Simulation summary

Crystal  System  Theory  Remark  Result
Ge  aluminum substitutional next to a phosphorus substitutional, at the measured lattice, charge 0, atom: P with 3 Ge at 2.40 to 2.41 Å and 1 Al at 2.41 Å, part of the defect  r2SCAN  -  ground-state q_Bader(P) -0.93 e
SbCl3 adsorbed on α-cristobalite SiO2(101) with 4.9 single silanols per nm²  coverage 0.61 per nm², intact  HSE06-D3//r2SCAN+rVV10  the same calculation in r2SCAN+rVV10 missed its lab check  adsorption energy, negative when adsorption is favourable -0.81 eV
Si(001)-(2×1):H surface (termination intact outside the sites involved)  band of the symmetric Ge-H stretch of GeH3 bonded to Ge (2 modes per cell) at the reacting site after the step Ge2H6(g) → GeH3* + GeH3* (at neighbouring atoms of two dimers in one row (bare Ge and bare Ge)), 2.4 nm² surface cell  r2SCAN+rVV10  not checked against measurements; this method's intensities are noisy on Si and Ge, and weak ones by twofold or more; the product may have lower forms  IR band intensity per simulation cell (electric field along the surface normal) 51 km/mol
amorphous InZnO_x (In/Zn = 5/1)  O atom (neighbours In at 2.14 Å (which has 5 O), In at 2.23 Å (6 O), In at 2.27 Å (6 O), In at 2.34 Å (4 O); 4.75 Å from the defect) at an O vacancy holding one H (charge 0; as H on metal; the missing O was bonded to 3 In and 1 Zn; nearest metals Zn at 2.1 Å, In at 2.1 Å, In at 2.2 Å, In at 2.4 Å and In at 3.4 Å)  HSE06 on r2SCAN geometries  not checked against measurements; a learned potential made the glass; it may ionize in a larger cell; this form is never the stable one in HSE06  ¹⁷O a_iso -59.6 MHz; smallest-magnitude principal value of the ¹⁷O hyperfine tensor -49.3 MHz; principal value of A(¹⁷O) with the second-largest magnitude -49.8 MHz; oxygen-17 principal hyperfine parameter A of largest magnitude -79.8 MHz